Task: estimate the r²SCAN result for PrRuSi in P4/nmm (on the lattice of PrCoSi) (remark: 4f moments left out).
Answer: net magnetic moment 0.00 μB per atom

Task: estimate the PBEsol+SOC result for epsilon-Co$_{3}$N.
Answer: net magnetic moment 0.62 μB per atom

Task: estimate the GGA-PBEsol result for Nb$_{2}$Mn in I4/mcm.
Answer: net magnetic moment 0.16 μB per atom

Q: What does r2SCAN+SOC give for D019 Fe$_{3}$Ga (+0.8% uniaxial strain along [0001])?
A: The net magnetic moment is 1.80 μB per atom.

Task: estimate the GGA-PBEsol result for Fr$_{2}$MoAgCl$_{6}$ in Fm$\bar{3}$m.
Answer: net magnetic moment 0.30 μB per atom

Q: What does SCAN give for LaFeF$_{6}$ in Fm$\bar{3}$m (-0.8% biaxial strain in the (110) plane)?
A: The net magnetic moment is 0.62 μB per atom.

Q: What does HSE give for Ba$_{2}$OsBiO$_{6}$ in R$\bar{3}$ (-1.5% uniaxial strain along [1-100]) (remark: not the ground state)?
A: The net magnetic moment is 0.30 μB per atom.

Q: What does SCAN give for CrHfAs$_{2}$ in P$\bar{3}$m1 (+1% biaxial strain in the (0001) plane)?
A: The net magnetic moment is 0.00 μB per atom.